Calculations on Pt(i) diffusion in zinc-blende ZnSe (neutral charge state) with r²SCAN yield an E_m (3D) of 0.66 eV. With HSE, we obtain for Mo(i) diffusion in wurtzite gallium mononitride (3+ charge state, unpaired electrons: 3) (remark: If the spin changes on the way, to 1 unpaired electrons, the barrier in r2SCAN could be as low as 1.70 eV; If the spin changes on the way, to 1 unpaired electrons, the barrier in HSE06 could be as low as 1.93 eV; this method missed its lab check) a (0 0 1) in-plane migration barrier of 2.04 eV. Calculations on Ti(i) diffusion in zinc-blende boron nitride (2+ charge state) with RPA+ on HSE06's orbitals (remark: this method missed its lab check) yield an E_m (3D) of 0.85 eV. With RPA+ on r2SCAN's orbitals, we obtain for H(i) diffusion in zinc-blende boron monoarsenide (1+ charge state) (remark: this method missed its lab check) an E_m (3D) of 0.73 eV. With RPA+ on HSE06's orbitals, we obtain for Li migration by the interstitial mechanism in Al2O3 (θ-phase, charge +1) (remark: this method missed its lab check) an E_m along [0 1 0] of 0.39 eV. With RPA+ on r2SCAN's orbitals, we obtain for Ge migration by the vacancy mechanism in C (diamond-cubic, on C's site, paired with a vacancy of C, charge -2) (remark: r2SCAN's own value at that k-point differs by 0.54 eV from that with the cell's usual sampling, so the defect's levels disperse or its state differs; this method missed its lab check) an E_m (3D) of 8.39 eV. Calculations on V(O)-mediated N(O) diffusion in rock-salt magnesium monoxide (1- charge state) with r²SCAN yield an E_m (3D) of 5.23 eV and an energy at the top of the highest solute-atom jump of 5.23 eV. Calculations on interstitial vanadium diffusion in bulk 2H-molybdenum(IV) sulfide (2+ charge state, unpaired electrons: 3) with HSE (remark: r2SCAN's barrier changed by -0.14 eV from the smaller supercell to the larger, so it may not be converged in the cell's size) yield an energy barrier for migration within the (0 0 1) plane of 1.31 eV. Calculations on N(i) diffusion in wurtzite beryllium monoxide (3- charge state) with RPA+ on r2SCAN's orbitals (remark: this method missed its lab check) yield an E_m (3D) of 3.01 eV. With r2SCAN on a learned potential's paths, we obtain for Cu(i) diffusion in cubic CuSe2 (copper diselenide) in Pa-3, #205 (path: the easiest) a diffusion barrier of 0.17 eV. With HSE06 on a learned potential's paths, we obtain for Pb vacancy migration in antiferroelectric lead zirconium oxide (ion charge: 2, path: the easiest) a diffusion barrier of 2.77 eV. Calculations on P migration by the vacancy mechanism in NiSi2 in Fm-3m (fluorite-type, on Si's site, paired with a vacancy of Si) with r²SCAN yield an E_m (3D) of 1.45 eV and an energy at the top of the highest solute-atom jump of 1.08 eV. Calculations on Ge(i) diffusion in zinc-blende cadmium(II) telluride (2+ charge state) with RPA+ on HSE06's orbitals (remark: this method missed its lab check) yield an E_m (3D) of 0.92 eV. With r2SCAN on a learned potential's paths, we obtain for Ge vacancy migration in orthorhombic ZrGe2 (zirconium digermanide) in Cmcm, #63 (path: the easiest) a diffusion barrier of 0.17 eV. With HSE, we obtain for V(Zr)-mediated Al(Zr) diffusion in monoclinic zirconium oxide (5- charge state) (remark: The guest and the vacancy have formal charges of one sign, so they may repel, and be kept together only by the definition; this method missed its lab check) an E_m along [0 0 1] of 2.05 eV. With CCSD(T) embedded in RPA+, we obtain for Ni migration by the interstitial mechanism in Si2N2O (orthorhombic, charge 0) (remark: this method missed its lab check) an E_m along [0 0 1] of 0.61 eV. With CCSD(T) embedded in RPA+, we obtain for P(i) diffusion in β-trisilicon tetranitride (1- charge state) (remark: this method missed its lab check) an E_m along [0 0 1] of 0.67 eV. Calculations on O(i) diffusion in fcc metallic silver with r²SCAN yield an E_m (3D) of 0.51 eV. Calculations on Zn migration by the vacancy mechanism in TiC in Fm-3m (rock-salt, on Ti's site, paired with a vacancy of Ti) with r²SCAN (remark: The search reached its limit of time before it had tried every likely hop, so a lower path is likelier than usual; The C atoms round a vacancy of Ti can bond to each other in many ways, of which a search meets only some) yield an E_m (3D) of 5.67 eV and an energy at the top of the highest solute-atom jump of 3.91 eV. With HSE, we obtain for Co(i) diffusion in zinc-blende ZnS (2+ charge state, unpaired electrons: 3) (remark: this method missed its lab check) an E_m (3D) of 0.72 eV. With HSE, we obtain for V(N)-mediated C(N) diffusion in wurtzite aluminium nitride (2+ charge state) (remark: r2SCAN's value in the smaller cell, where this and the later corrections are taken, differs from the larger cell's by 0.22 eV; this method missed its lab check) a (0 0 1) in-plane migration barrier of 3.39 eV. Calculations on Ru(i) diffusion in zinc-blende gallium monophosphide (neutral charge state, unpaired electrons: 2) with RPA+ on HSE06's orbitals yield an E_m (3D) of 0.93 eV. With r²SCAN, we obtain for Cu(i) diffusion in polar orthorhombic hafnium dioxide (2+ charge state, unpaired electrons: 1) (remark: this method missed its lab check) an E_m along [0 0 1] of 1.83 eV. With HSE, we obtain for V(Ga)-mediated Ti(Ga) diffusion in zinc-blende gallium monoarsenide (2- charge state) (remark: this method missed its lab check) an E_m (3D) of 1.88 eV.